Calculated properties

Cd1 Hg2 Se1 Te2 [Imm2, No. 44], at 3 GPa by Stillinger-Weber (force field) (remark: without LO-TO splitting) → highest phonon wavenumber at q = 0 (without LO–TO splitting) 240 cm^-1
N2 O1 Si2 [Cmc2_1, No. 36], -3% biaxial strain in the (010) plane by DFT (r2SCAN) (remark: without LO-TO splitting) → highest phonon wavenumber at q = 0 (without LO–TO splitting) 1118 cm^-1
O4 W1 Zn1 [I4_1/a, No. 88] by DFT (r2SCAN) (remark: without LO-TO splitting) → highest phonon wavenumber at q = 0 (without LO–TO splitting) 900 cm^-1; vs observed: O4 W1 Zn1 (wolframite, P2/c): highest zone-centre phonon = 906.9 cm⁻¹ (highest Raman-active mode (Ag); infrared modes not listed, Raman spectroscopy)
Al1 Rb1 S4 Zn2 [I-42m, No. 121] by DFT (PBEsol) (remark: without LO-TO splitting) → highest phonon wavenumber at q = 0 (without LO–TO splitting) 455 cm^-1
Au1 La1 Pt1 Zn1 [R3m, No. 160] by PET-MAD-S 1.6 (machine-learned potential) (remark: without LO-TO splitting) → highest phonon wavenumber at q = 0 (without LO–TO splitting) 180 cm^-1
Ag1 Al1 Ir1 Nb1 [F-43m, No. 216] by HISS (remark: without LO-TO splitting) → highest phonon wavenumber at q = 0 (without LO–TO splitting) 267 cm^-1
ordered CsK1.5Na0.5H2F [C2, No. 5], +1% biaxial strain in the (001) plane by DFT (PBEsol) (remark: without LO-TO splitting) → highest phonon wavenumber at q = 0 (without LO–TO splitting) 866 cm^-1
AcAgOSe [P4/nmm] by DFT-LDA (remark: without LO-TO splitting) → highest phonon wavenumber at q = 0 (without LO–TO splitting) 426 cm^-1
NiP [Cmcm], on the lattice of MoP by DFT (r2SCAN) (remark: without LO-TO splitting) → highest phonon wavenumber at q = 0 (without LO–TO splitting) 234 cm^-1
C8 Pb1 Si7 [F-43m, No. 216] by GFN1-xTB (tight binding) (remark: without LO-TO splitting) → highest phonon wavenumber at q = 0 (without LO–TO splitting) 740 cm^-1
Co1 Ni1 Zn2 [C2/m, No. 12] by SevenNet-l3i5 (machine-learned potential) (remark: without LO-TO splitting) → highest phonon wavenumber at q = 0 (without LO–TO splitting) 264 cm^-1
Pd2 Pt1 Sn1 [P4/mmm, No. 123], -3% biaxial strain in the (001) plane by hybrid DFT (HSE06) (remark: without LO-TO splitting) → highest phonon wavenumber at q = 0 (without LO–TO splitting) 223 cm^-1